First-principles data

We ran r²SCAN on Rh3Si7 [Im-3m] (remark: −1.67 eV on another face) and found that its adsorption energy of CO by r2SCAN is -1.20 eV.
When the (110) surface of WPt2 [Immm] is calculated with r²SCAN, the adsorption energy of CO by r2SCAN is -1.713 eV.
We ran r²SCAN on the (110) surface of TiTc [Pm-3m] and found that its adsorption energy of CO by r2SCAN is -2.515 eV.
When the (112) surface of MnPd5Si [P4/mmm] is calculated with r²SCAN, the adsorption energy of CO by r2SCAN is -1.601 eV.
We ran r²SCAN on Ti8N5 [P-4m2] (remark: −4.76 eV on another face) and found that its adsorption energy of CO by r2SCAN is -3.675 eV.
When Mg4Ir7As6 [Im-3m] is calculated with r²SCAN, the adsorption energy of CO by r2SCAN is -1.921 eV.
We ran r²SCAN on the (101) surface of MnPt [P4/mmm] and found that its adsorption energy of CO by r2SCAN is -1.50 eV, its adsorption energy of C by r2SCAN is 3.52 eV and its adsorption energy of C less that of CO by r2SCAN is 5.03 eV.
When the Ba3Al2Si2 (001) surface [Immm] is calculated with r²SCAN, the adsorption energy of CO by r2SCAN is -0.94 eV.
We ran r²SCAN on the FePd7 (114) surface [I4/mmm] and found that its adsorption energy of CO by r2SCAN is -2.049 eV.
When Pd6S [P-31c] is calculated with r²SCAN (remark: −2.00 eV on another face), the adsorption energy of CO by r2SCAN is -2.243 eV.
We ran r²SCAN on the L21 Ni2TiGa (110) surface and found that its adsorption energy of CO by r2SCAN is -2.442 eV.
When the (10-14) surface of HfTaC2 [R-3m] (slab: large) is calculated with r²SCAN, the adsorption energy of CO by r2SCAN is -0.802 eV.
We ran r²SCAN on the Tm3Pt4 (0001) surface [R-3] (slab: large) and found that its adsorption energy of CO by r2SCAN is -1.936 eV.